Simulation summary

RbYCdN2 [P222], +1.2% biaxial strain in the (100) plane
functional: PBE0@PBE
computed minimum direct energy gap: 1.809 eV

AsSbSeTe2 [Imm2]
functional: PBE
formation energy from the elements: 0.05 eV per atom

Re2Cr [P-3m1], -2.4% biaxial strain in the (10-10) plane
functional: PET-MAD-S 1.6 (machine-learned potential)
atomic volume: 13.5 A^3/atom

cobalt nickel carbide CoNiC2 [P4/mmm]
functional: LDA
density ρ: 7.883 g cm⁻³
mean nearest-neighbour distance: 2.120 Å
unit-cell parameter a: 2.455 Å
cell length c: 4.953 Å
mean bond length between the C site and its 14 nearest neighbours: 2.274 Å

tantalum niobium telluride TaNbTe5 [Pm]
functional: LDA
electronic DOS in a window of about ±0.2 eV centered on the Fermi energy: 0.731 states/eV per atom

Ca2SnPBr3 [P4/mmm]
functional: r2SCAN
atomic volume: 29.6 A^3/atom

CaB2SnO6 [R-3]
functional: PW91
computed bandgap energy: 3.73 eV

GeSSe [Cc], uniaxial [001] strain of -1%
functional: HSE06
computed bandgap energy: 2.90 eV